Computed values

[GGA-PBEsol] tetragonal Al4CuPt2 (space group P4/mmm) (remark: without LO-TO splitting): top optical phonon = 343 cm-1
[r2SCAN+rVV10] CoPt3Si8 (space group Pm-3m): energy of formation = -0.4 eV/atom
[HSE] hexagonal TaN (space group P-62m), under 2 GPa pressure (remark: without LO-TO splitting): top optical phonon = 720 cm-1
[HSE] orthorhombic In2Rh (space group Cmc21), -1.5% [001] uniaxial strain: computed band gap = 0.0 eV